Formula  Symmetry  Case  observed  Method  Remark  net magnetic moment μ [μ_B/atom]
CoAgCu3  Imm2  -  -  DFT (PBE)  -  0.35
(110) Fe$_{3}$Si surface  #225  film 5.9 angstroms in thickness  -  DFT (PBEsol)  -  1.50
Fe$_{2}$SeTe  #99  -  -  rev-vdW-DF2  -  0.87
Na$_{2}$ReI$_{6}$  -  sheet  -  DFT (r2SCAN)  -  0.33
MgCo3O4  C2/m  (100) surface, 9.5 Å film  -  DFT (PBEsol)  not the ground state  1.12
CrGeTe2  Pnnm  -  -  DFT (PBE)  -  1.00
(110) Heusler Ni$_{2}$MnIn surface  -  film 4.3 angstroms in thickness  -  DFT (PBE)  -  1.16
L11 NiCu  R-3m  (11-20) surface, 7.5 Å film  -  DFT (PBE)  -  0.20
(100) Li$_{2}$FeNiO$_{4}$ surface  #119  film 5.9 angstroms in thickness  -  DFT (LDA)  -  0.39
InCr$_{3}$O$_{4}$Cl$_{4}$  #42  sheet, 2 monolayers  -  PBE+U  -  0.75
(100) MnP-type CrAs surface  -  film 5.6 angstroms in thickness  -  DFT (PBEsol)  doubtful: the cells may differ in a second way, such as a distortion that only some of them made, so their differences needn't come from the stated change  1.24
(100) LiMnAs surface  #129  film 7.6 angstroms in thickness  -  DFT (PBEsol)  not the ground state  0.77
Cu3Au-type Ni$_{3}$Mn  -  -  saturation moment per atom = 1.1 μB (Cu3Au type, 0 K, ordered)  DFT (PBEsol)  -  1.16
(010) WVO$_{4}$ surface  #65  film 6.9 angstroms in thickness  -  DFT (PBE)  -  0.38
(010) FeCoB$_{2}$ surface  #26  film 3.9 angstroms in thickness  -  DFT (PBEsol)  -  0.76
(10-10) hcp Co surface  #194  film 8.6 angstroms in thickness  -  DFT (PBE)  -  1.68